compound & symmetry & system & theory & remark & result \\
\hline
Ca2GaRuO6 & P21/c & (10-1) surface, ending in half a plane of O over half a plane of O and O, from the bulk band edges & HSE06 hybrid DFT & - & ionization energy 7.13 eV \\
SrCaMo2O8 & I-4m2 & (101) surface, ending in O over Mo, O and 2 O, from the bulk band edges & r2SCAN meta-GGA & - & electron affinity 5.24 eV \\
NiRhF$_6$ & R$\bar{3}$ & (0001)-oriented surface, terminated by 3 F over Rh, from the bulk band edges & HSE06 hybrid DFT & - & ionization energy 10.29 eV \\
BaSr2F6 & I4/mmm & Sm on Sr's site, in the growth that favours it most & r2SCAN with HSE06 band edges & - & formation energy with Fermi level in mid gap -2.68 eV \\
HfFeSi & Pnma & (101)-oriented surface, terminated by HfSi over Hf & r2SCAN meta-GGA & - & work function 3.86 eV \\
Sb$_2$S$_3$ (antimony trisulfide) & C2/m & H$_{i}$ & r2SCAN+rVV10 with HSE06 band edges & - & transition level above valence band (+1/-1) 1.21 eV; transition level below conduction band (+1/-1) 0.40 eV \\
CoRu7 & P-6m2 & neutral Ru vacancy, site 3k at 0.84 0.16 0.5, Ru-rich & r2SCAN meta-GGA & - & unrelaxed formation energy 2.46 eV; change of net moment 0.3 μB \\
Sr$_2$MgTeO$_6$ & C2/m & - & r2SCAN meta-GGA & - & computed band gap 3.53 eV \\
Li4SrP2 & R-3m & - & r2SCAN with HSE06 band edges & - & p type limit above valence band -0.29 eV; n type limit below conduction band -0.65 eV \\
LuNb$_6$Cl$_{18}$ & R$\bar{3}$ & neutral V$_{Nb}$, under niobium-rich conditions & r2SCAN+rVV10 & - & defect formation energy 4.64 eV \\
SrRuTaO$_6$ & P312 & (11$\bar{2}$2)-oriented surface, terminated by O over SrRuTaO$_4$, from the bulk band edges & HSE06 hybrid DFT & - & ionization energy 7.43 eV \\
Be$_2$Sn$_2$As$_3$P & C2 & V$_{Be}$ & r2SCAN with HSE06 band edges & further charges may be stable & zero phonon line (electron capture at charge 0) 0.83 eV; relaxation energy (electron capture at charge 0) 0.95 eV; mean phonon energy (electron capture at charge 0) 7 meV; lower bound on the Huang Rhys factor (electron capture at charge 0) 136.2; classical barrier to nonradiative capture (electron capture at charge 0) 0.00 eV \\
monoclinic zirconia & - & vacancy-mediated nitrogen diffusion on the oxygen sublattice, q=+1 & HSE06 hybrid DFT & this method missed its lab check & migration barrier (within the (1 0 0) plane) 2.21 eV \\
BaMg$_2$Se$_3$ & Immm & (010)-oriented surface, terminated by BaMg$_2$Se$_3$ over BaMg$_2$Se$_3$, from the bulk band edges & HSE06 hybrid DFT & - & ionization energy 5.29 eV \\
Y5BiTe5 & C2/m & (010) surface, ending in Y5BiTe5 over Y5BiTe5 & r2SCAN+rVV10 & - & surface energy 0.53 J/m2 \\
CaPdF$_4$ & I4/mcm & (112)-oriented surface, terminated by F over 2 F, from the bulk band edges & r2SCAN meta-GGA & - & electron affinity 4.68 eV \\